{"formula": "SnSi₄CGe₄", "sg": "R3m", "xc": "PET-MAD-S 1.6 (machine-learned potential)", "elastic constant C44 [GPa]": 38.08, "Poisson's ratio (Hill average)": 0.281, "Vickers hardness (empirical estimate) [GPa]": 6.165, "longitudinal speed of sound in a polycrystal [km/s]": 5.547, "transverse speed of sound in a polycrystal [km/s]": 3.062, "elastic Debye temperature [K]": 372.1}
{"formula": "Mo₃Fe₃In₂", "sg": "R3̄m", "xc": "MACE-MPA-0 (machine-learned potential)", "elastic constant C44 [GPa]": 26.23, "Poisson's ratio (Hill average)": 0.424, "longitudinal speed of sound in a polycrystal [km/s]": 4.422, "transverse speed of sound in a polycrystal [km/s]": 1.607, "elastic Debye temperature [K]": 219.4}
{"formula": "NiAgPt₂", "sg": "R3̄m", "xc": "MACE-MPA-0 (machine-learned potential)", "elastic constant C44 [GPa]": 45.66, "Poisson's ratio (Hill average)": 0.350, "longitudinal speed of sound in a polycrystal [km/s]": 4.184, "transverse speed of sound in a polycrystal [km/s]": 2.012, "elastic Debye temperature [K]": 273.1}
{"formula": "Ti2GaAl", "sg": "P4/mmm", "xc": "MACE-MPA-0 (machine-learned potential)", "elastic constant C44 [GPa]": 112.3, "Poisson's ratio (Hill average)": 0.262, "longitudinal speed of sound in a polycrystal [km/s]": 6.622, "transverse speed of sound in a polycrystal [km/s]": 3.763, "elastic Debye temperature [K]": 495.2}
{"formula": "LuScAl₂O₆", "sg": "P4/mmm", "xc": "MACE-MPA-0 (machine-learned potential)", "elastic constant C44 [GPa]": 116.9, "Poisson's ratio (Hill average)": 0.240, "longitudinal speed of sound in a polycrystal [km/s]": 7.780, "transverse speed of sound in a polycrystal [km/s]": 4.549, "elastic Debye temperature [K]": 704.2}
{"formula": "Ba₂NiCrO₆", "sg": "P4/mmm", "xc": "CHGNet 0.3.0 (machine-learned potential)", "remark": "doubtful: it relaxed to a cell whose proportions differ from the given one's by over 8%", "elastic constant C44 [GPa]": 50.59, "Poisson's ratio (Hill average)": 0.307, "longitudinal speed of sound in a polycrystal [km/s]": 5.113, "transverse speed of sound in a polycrystal [km/s]": 2.698, "elastic Debye temperature [K]": 380.7}
{"formula": "MnCdC₂O₆", "sg": "R3̄", "case": "constrained to the MnFeC₂O₆ lattice", "xc": "GGA-PBEsol", "elastic constant C44 [GPa]": 52.42, "largest spin moment on one atom [μB]": 3.992, "Poisson's ratio (Hill average)": 0.375, "longitudinal speed of sound in a polycrystal [km/s]": 6.801, "transverse speed of sound in a polycrystal [km/s]": 3.041, "elastic Debye temperature [K]": 479.4}
{"formula": "AlB2-type HfB₂", "xc": "PET-MAD-S 1.6 (machine-learned potential)", "elastic constant C44 [GPa]": 222.9, "Poisson's ratio (Hill average)": 0.098, "longitudinal speed of sound in a polycrystal [km/s]": 6.419, "transverse speed of sound in a polycrystal [km/s]": 4.286, "elastic Debye temperature [K]": 652.2, "observed": "Poisson's ratio = 0.118, Debye temperature = 550 K"}